Computed values

| formula | case | functional | remark | net growth per cycle of ruthenium at a deposition temperature of 100 °C [atoms/nm²] | net growth per cycle of ruthenium at a deposition temperature of 200 °C [atoms/nm²] | net growth per cycle of ruthenium at a deposition temperature of 300 °C [atoms/nm²] | net growth per cycle of ruthenium at a deposition temperature of 400 °C [atoms/nm²] |
|---|---|---|---|---|---|---|---|
| thermal ALD of ruthenium on Ru(0001) with RuCp(CO)2Et as the precursor and (CH3)3CNH2 as the co-reactant | doses: 10 Pa for 2 s then 100 Pa for 10 s, with 5 s purges | a mean-field microkinetic model on r2SCAN+rVV10//rev-vdW-DF2 (worse than guessing on published processes) | this model missed its lab check; the model has no sink for the precursor's carbon, so any that stays limits growth; no growth of Ru, with solid C favoured; that may be false, as this functional puts deposition too far uphill | 0.00 | 0.00 | 0.00 | 0.00 |